First-principles data

When CoNiTi2O6 (R3) is calculated with rigid-ion Morse (force field), the incompressibility is 166 GPa.
We ran MACE-MPA-0 (machine-learned potential) on hexagonal-diamond Ge (initial structure: lonsdaleite) and found that its incompressibility is 77 GPa. As measured, Ge (Fd-3m) has a bulk modulus of 77.2 GPa.